DFT results

Formula, Symmetry, Case, Theory, Remark, Result
monoclinic hafnium oxide, P2_1/c, "complex formed by a substitutional S impurity at the O site and an O-site vacancy (SO–VO), O sites: CN = 3 to Hf, d_avg = 2.08 Å, and CN = 3 to Hf, d_avg = 2.08 Å, M = 1 μB (q = +3), 0 μB (q = +2), metastable at q = +2", HSE06 hybrid DFT, it has rearranged away from the named sites; one charge is never the lowest (negative U); such values missed their lab check, "reorganisation energy λ for q = +3, starting at the q = +2 equilibrium geometry 1.02 eV; Huang–Rhys factor on the q = +3 potential energy surface, starting from the q = +2 structure 30; ħω_eff, charge state q = +3, along the +3/+2 configuration coordinate 28 meV; reorganisation energy λ for q = +2, starting at the q = +3 equilibrium geometry 1.27 eV; Huang–Rhys factor on the q = +2 potential energy surface, starting from the q = +3 structure 36; ħω_eff, charge state q = +2, along the +3/+2 configuration coordinate 30 meV"
alpha-quartz SiO2, P3221, "C on O's site next to F on O's site, net spin 0 μB at charge +3 and 1 μB at charge +2", HISS, one charge is never the lowest (negative U); the pair isn't bound at some charges; an unsure charge correction; such values missed their lab check, "reorganisation energy λ for q = +3, starting at the q = +2 equilibrium geometry 1.68 eV; Huang–Rhys factor on the q = +3 potential energy surface, starting from the q = +2 structure 27; ħω_eff, charge state q = +3, along the +3/+2 configuration coordinate 55 meV; reorganisation energy λ for q = +2, starting at the q = +3 equilibrium geometry 1.68 eV; Huang–Rhys factor on the q = +2 potential energy surface, starting from the q = +3 structure 27; ħω_eff, charge state q = +2, along the +3/+2 configuration coordinate 55 meV"
C, Fd-3m, "Se on C's site, net spin 1 μB at charge +1 and 0 μB at charge 0", DD-r²SCAN, such values missed their lab check, "reorganisation energy λ for q = +1, starting at the q = 0 equilibrium geometry 0.42 eV; Huang–Rhys factor on the q = +1 potential energy surface, starting from the q = 0 structure 8.3; ħω_eff, charge state q = +1, along the +1/0 configuration coordinate 50 meV; reorganisation energy λ for q = 0, starting at the q = +1 equilibrium geometry 0.40 eV; Huang–Rhys factor on the q = 0 potential energy surface, starting from the q = +1 structure 7.5; ħω_eff, charge state q = 0, along the +1/0 configuration coordinate 54 meV"
diamond-cubic germanium, Fd-3m, "complex formed by a substitutional S dopant and a substitutional Sn dopant (SGe–SnGe), spin magnetic moments of 1 and 0 μB in charge states +1 and 0, respectively", DD-r²SCAN, it has rearranged away from the named sites; from an extrapolated curve; such values missed their lab check, "reorganisation energy λ for q = +1, starting at the q = 0 equilibrium geometry 0.63 eV"
alpha-alumina, -, "substitutional Si impurity at the Al site (SiAl), spin magnetic moments of 0 and 1 μB in charge states -1 and -2, respectively", r2SCAN meta-GGA, it has rearranged away from the named sites; such values missed their lab check, "reorganisation energy λ for q = -1, starting at the q = -2 equilibrium geometry 2.17 eV; Huang–Rhys factor on the q = -1 potential energy surface, starting from the q = -2 structure 45; ħω_eff, charge state q = -1, along the -1/-2 configuration coordinate 43 meV; ħω_eff, charge state q = -2, along the -1/-2 configuration coordinate 41 meV; spectral width of the emission at T = 0 K (h⁺ capture, initial q = -2) 0.65 eV"
zinc-blende cadmium telluride, F-43m, "substitutional Cr impurity at the Cd site (CrCd), spin magnetic moments of 3 and 4 μB in charge states +1 and 0, respectively", DD-r²SCAN, from an extrapolated curve; such values missed their lab check, "reorganisation energy λ for q = +1, starting at the q = 0 equilibrium geometry 0.20 eV; Huang–Rhys factor on the q = +1 potential energy surface, starting from the q = 0 structure 22"
hexagonal lanthanum oxide, -, "substitutional N impurity at the O site (NO), overall spin moment 0 μB when the defect charge is +7, 1 μB when it is +6, metastable arrangement when it is +7", DD-r²SCAN, it has rearranged away from the named sites; a lower electronic state was found; one charge is never the lowest (negative U); an unsure charge correction; such values missed their lab check, "reorganisation energy λ for q = +7, starting at the q = +6 equilibrium geometry 1.42 eV; Huang–Rhys factor on the q = +7 potential energy surface, starting from the q = +6 structure 38; ħω_eff, charge state q = +7, along the +7/+6 configuration coordinate 33 meV; reorganisation energy λ for q = +6, starting at the q = +7 equilibrium geometry 1.68 eV; Huang–Rhys factor on the q = +6 potential energy surface, starting from the q = +7 structure 43; ħω_eff, charge state q = +6, along the +7/+6 configuration coordinate 36 meV"
monoclinic zirconia, -, "substitutional Ni impurity at the Zr site (NiZr), spin magnetic moments of 1 and 2 μB in charge states +1 and 0, respectively", DD-r²SCAN, the same atoms are lower as another defect; such values missed their lab check, "reorganisation energy λ for q = +1, starting at the q = 0 equilibrium geometry 0.96 eV; Huang–Rhys factor on the q = +1 potential energy surface, starting from the q = 0 structure 18; ħω_eff, charge state q = +1, along the +1/0 configuration coordinate 48 meV; reorganisation energy λ for q = 0, starting at the q = +1 equilibrium geometry 1.29 eV; Huang–Rhys factor on the q = 0 potential energy surface, starting from the q = +1 structure 26; ħω_eff, charge state q = 0, along the +1/0 configuration coordinate 44 meV"
wurtzite GaN, P63mc, "As on N's site next to interstitial N, net spin 1 μB at charge 0 and 0 μB at charge -1", DD-r²SCAN, the pair isn't bound at some charges; such values missed their lab check, "reorganisation energy λ for q = 0, starting at the q = -1 equilibrium geometry 0.61 eV; Huang–Rhys factor on the q = 0 potential energy surface, starting from the q = -1 structure 19; ħω_eff, charge state q = 0, along the 0/-1 configuration coordinate 27 meV; reorganisation energy λ for q = -1, starting at the q = 0 equilibrium geometry 0.54 eV; Huang–Rhys factor on the q = -1 potential energy surface, starting from the q = 0 structure 17; ħω_eff, charge state q = -1, along the 0/-1 configuration coordinate 26 meV"
3C-silicon carbide, F-43m, "substitutional Al impurity at the Si site (AlSi), spin magnetic moments of 1 and 0 μB in charge states 0 and -1, respectively", HSE06 hybrid DFT, from an extrapolated curve; such values missed their lab check, "reorganisation energy λ for q = 0, starting at the q = -1 equilibrium geometry 0.21 eV; Huang–Rhys factor on the q = 0 potential energy surface, starting from the q = -1 structure 3.3"
HfZrO4 (HZO), Pc, "substitutional La impurity at the Zr site (LaZr), spin magnetic moments of 3 and 2 μB in charge states +2 and +1, respectively", r2SCAN meta-GGA, the same atoms are lower as another defect; the spin is unsure; one charge would lose its carrier to a band; from an extrapolated curve; such values missed their lab check, "reorganisation energy λ for q = +2, starting at the q = +1 equilibrium geometry 0.63 eV; Huang–Rhys factor on the q = +2 potential energy surface, starting from the q = +1 structure 18"
cubic yttrium oxide, Ia-3, "O self-interstitial (O_{i}), spin magnetic moments of 0 and 1 μB in charge states +2 and +1, respectively", r2SCAN meta-GGA, one charge would lose its carrier to a band; such values missed their lab check, "reorganisation energy λ for q = +1, starting at the q = +2 equilibrium geometry 3.79 eV"